Crystal; Space group; Method; Result
Li4Mn3O7; P-1, No. 2; r2SCAN+U; spontaneous magnetization 0.28 T
ScPt2Zn2Ga2; R-3m, No. 166; DFT (r2SCAN); "4s orbital population per Ga atom (occupied states) 1.2; band center ε_4s − E_F of occupied Ga states -6.82 eV; 4p orbital population per Ga atom (occupied states) 2.4; band center ε_4p − E_F of occupied Ga states -3.83 eV"
Pt3Ag; P4/mmm, No. 123; DFT (r2SCAN); "plasma frequency 5.65 eV; root mean square (RMS) electron velocity on the Fermi surface 4.54 ×10⁵ m/s; bulk resistivity × electron mean free path 8.85 ×10⁻¹⁶ Ω m²; lowest plasma frequency ω_p 3.61 eV; largest principal value of ω_p 6.43 eV; resistivity scaling figure of merit ρλ for the best axis 6.73 ×10⁻¹⁶ Ω m²"
Ca3La2Pt2; C2/m, No. 12; DFT (r2SCAN); theoretical E_gap 0.0 eV
Tl2Pb2Ge2O7; P-3m1; DFT (r2SCAN); "Bader volume averaged over Tl sites 27.5 Å³; Bader volume averaged over Pb sites 27.5 Å³; Bader volume averaged over Ge sites 8.2 Å³; Bader volume averaged over O sites 15.8 Å³"
CaPu2Se4; I-42d, No. 122; DFT (r2SCAN); spontaneous magnetization 0.67 T
Ti4SnC2P; P-6m2, No. 187; DFT (r2SCAN); "3d orbital population per Ti atom (occupied states) 2.8; band center ε_3d − E_F of occupied Ti states -2.54 eV; 5s orbital population per Sn atom (occupied states) 1.5; band center ε_5s − E_F of occupied Sn states -7.66 eV; 5p orbital population per Sn atom (occupied states) 2.9; 2p orbital population per C atom (occupied states) 3.4"
SnVSe2; P6_3/mmc, No. 194; DFT (r2SCAN); density of states at the Fermi level 0.42 per eV per atom
BaCuCrS3; Cmcm, No. 63; DFT (r2SCAN); spontaneous magnetization 0.29 T
Mg2CuGa8; P4/mmm, No. 123; DFT (r2SCAN); "Cu quadrupolar coupling magnitude 2.94 MHz; highest nuclear quadrupole resonance frequency of copper 1.47 MHz"
Cu2Sn3; P63/mmc; DFT (r2SCAN); "average Cu Bader charge -0.27 e; average Sn Bader charge 0.18 e"
Cs4HBrCl2; P2/m, No. 10; r2SCAN+rVV10; "3p orbital population per Cl atom (occupied states) 5.8; Cl 3p-band center vs. VBM (occupied states) -2.53 eV"
HfTaTe4; P2/m, No. 10; r2SCAN+rVV10; density of states at the Fermi level 0.45 per eV per atom
Sr3Fe2GaO9; P-3m1, No. 164; r2SCAN+U; "electric field gradient (EFG) V_zz at iron nuclei 0.31 ×10²¹ V/m²; η_Q(Fe) 0.00; electric field gradient (EFG) V_zz at gallium nuclei -0.27 ×10²¹ V/m²; η_Q(Ga) 0.00; Ga quadrupolar coupling magnitude 1.11 MHz; highest nuclear quadrupole resonance frequency of gallium 0.555 MHz"
Ta3VRu; C2/m, No. 12; DFT (r2SCAN); maximum ρλ over the transport axes 18.1 ×10⁻¹⁶ Ω m²
Ta2VFe5B2; P4/mbm; DFT (r2SCAN); "V quadrupolar coupling magnitude 1.21 MHz; highest nuclear quadrupole resonance frequency of vanadium 0.259 MHz; electric field gradient (EFG) V_zz at boron nuclei -0.23 ×10²¹ V/m²; η_Q(B) 0.62; B quadrupolar coupling magnitude 0.228 MHz; highest nuclear quadrupole resonance frequency of boron 0.121 MHz"
Ni3S2; P-42_1m, No. 113; DFT (r2SCAN); "average Ni Bader charge 0.44 e; average S Bader charge -0.66 e"
Tl3NpSn2S6; C2/m; r2SCAN+rVV10; density of states at the Fermi level 0.40 per eV per atom
Sc2ZnB6; Pbam, No. 55; DFT (r2SCAN); "electric field gradient (EFG) V_zz at zinc nuclei 1.83 ×10²¹ V/m²; η_Q(Zn) 0.48; Zn quadrupolar coupling magnitude 5.40 MHz; highest nuclear quadrupole resonance frequency of zinc 1.56 MHz"
Co3Pd5; Cmmm, No. 65; DFT (r2SCAN); magnetic moment 1.0 Bohr magnetons per atom
ScTl; P4/mmm, No. 123; DFT (r2SCAN); "3d orbital population per Sc atom (occupied states) 1.8; band center ε_3d − E_F of occupied Sc states -1.43 eV; 6s orbital population per Tl atom (occupied states) 1.3; band center ε_6s − E_F of occupied Tl states -7.03 eV; 6p orbital population per Tl atom (occupied states) 2.4; band center ε_6p − E_F of occupied Tl states -2.52 eV"
Sr10Cu5W4MoO30; I4/m, No. 87; DFT (r2SCAN); "electron DOS mass m_de 1.8 mₑ; effective conduction band density of states (300 K) 6.2e+19 per cm³; energy separation to the next conduction band of the same spin 0.13 eV; hole effective mass m_h* 12 mₑ; density of states effective mass of holes 6.6 mₑ; N_V (300 K) 4.3e+20 per cm³"
K2CuNiO4; Fdd2, No. 43; r2SCAN+U; average volume per atom 20 A^3/atom
CuCdPu2O8; Cmmm, No. 65; DFT (r2SCAN); magnetic moment 0.2 Bohr magnetons per atom
MgPd6P; R-3; DFT (r2SCAN); "small-sphere absorption in water over the 400–700 nm range 21 μm²/μm³; small-sphere absorption in water over the 700–1350 nm range 6.9 μm²/μm³"
RbAgMoBr6; C2/c; r2SCAN+U+rVV10; "Bader volume averaged over Rb sites 29.4 Å³; Bader volume averaged over Ag sites 18.0 Å³; Bader volume averaged over Mo sites 15.2 Å³; Bader volume averaged over Br sites 37.6 Å³"
La2Pu2O7; Fd-3m, No. 227; r2SCAN+U; magnetic moment 0.7 Bohr magnetons per atom
RbK2TcO4; I-42m, No. 121; DFT (r2SCAN); "4p orbital population per Rb atom (occupied states) 5.9; Rb 4p-band center vs. VBM (occupied states) -11.85 eV; 3p orbital population per K atom (occupied states) 5.9; K 3p-band center vs. VBM (occupied states) -14.07 eV; 4d orbital population per Tc atom (occupied states) 4.7; Tc 4d-band center vs. VBM (occupied states) -4.89 eV"
Ca2YCu2Al7; R-3m, No. 166; DFT (r2SCAN); "shortest Cu–Al distance 2.51 Å; shortest Al–Al distance 2.72 Å; shortest Y–Cu distance 3.18 Å; shortest Ca–Al distance 3.23 Å"
UPu3P4; Pm-3m, No. 221; DFT (r2SCAN); "absolute local spin moment on U including SOC 1.97 μ_B; absolute local spin moment on Pu including SOC 4.42 μ_B"
TaRu3; P-6m2; DFT (r2SCAN); maximum ρλ over the transport axes 12.0 ×10⁻¹⁶ Ω m²
FeCu4ZnAl2; P4/mmm, No. 123; DFT (r2SCAN); "width of the hyperbolic frequency range 0.00 eV; average interband ε₂ between 800 and 2500 nm 20"